At the hybrid DFT (HSE06) level, Rb2CuAuCl6 (space group #139) (remark: doubtful) shows a computed gap between filled and empty levels of 0.798 eV. According to DFT (r2SCAN), a Rh dopant on a Ru site in Ba3LaRu2O9 (space group #194) (1-in-4 replacement) has a computed gap between filled and empty levels of 0.033 eV. At the PBEsol+U level, Pt substituting for Pb in α-PbO2 (space group Pbcn) (1 in 8) shows a computed gap between filled and empty levels of 0.000 eV. According to DFT (r2SCAN), TiTe (space group #109) has a computed gap between filled and empty levels of 0.000 eV.